compound; symmetry; case; method; density of electronic states g(E) within roughly 0.2 eV on either side of the Fermi level [states/eV per atom]
Ga2AlLi2As (11-20) surface; P3m1; 6.4 Å thin film; PBEsol; 0.375
Al2Cu3 (001) surface; C2/m; 12.7 Å thin film; PBE+D3(BJ); 0.298